{"compound": "Hf2Pd3In", "space_group": "P-3m1", "system": "(10-10) surface plane, t_film = 4.0 Å", "method": "DFT (PBEsol)", "surface energy σ [J/m^2]": 1.7}
{"compound": "Y2Zr2O7", "space_group": "C2/m", "system": "F substituting for O (4-fold site), 1 in 21", "method": "hybrid DFT (HSE06)", "substitution energy E_sub [eV]": 1.8}
{"compound": "Mg3YCu3", "space_group": "P6_3/m", "method": "DFT (PBEsol)", "wavenumber of the lowest-lying optical phonon at the Brillouin zone centre (negative if imaginary) [cm-1]": 48.27}
{"compound": "Pt6Ga8Si", "space_group": "R-3", "system": "(0001) surface plane, t_film = 10.5 Å", "method": "DFT (PBEsol)", "theoretical bandgap energy [eV]": 0.0}